DFT results

Crystal, Symmetry, System, Functional, Remark, Result
In1 Pd7, I4/mmm, "(100) facet, 7.8 Å thick film", DFT-r2SCAN, -, work function 4.90 eV
Mg1 Sb1 Se3, R-3, -, HSE06+D3, -, calculated band gap 1.94 eV
6H-Ba₄Ta₂O₉, P6₃/m, "scandium-on-tantalum substitution (Sc_Ta), 1/4 substitution", DFT-r2SCAN, -, net spin moment of the cell 2 μB; largest spin moment on one atom 0.415 μB
NiC4N2H8O4, C2/m, -, optPBE-vdW, doubtful, electron effective mass 2.05 electron masses